Task: estimate the a constant relaxation time in r2SCAN with spin-orbit coupling result for monoclinic Sc8OsAu2 (C2/m) (temperature: 300).
Answer: Seebeck coefficient α (no doping, 300 K) 5 μV/K

Q: What does a constant relaxation time in r2SCAN with spin-orbit coupling give for tetragonal ThOs4B4 (P4_2/n) (temperature: 300)?
A: The Seebeck coefficient α (no doping, 300 K) is 37 μV/K.